DFT results

Q: What does r2SCAN+rVV10 give for amorphous Zr52Pb48 oxide (remark: a learned potential made the glass)?
A: The dens. is 6.732 g cm⁻³, the modulus of elasticity is 56.617 GPa, the average cation CN is 5.374, the mean nearest-neighbour bond distance is 2.235 Å and the energy of formation is -2.695 eV/atom.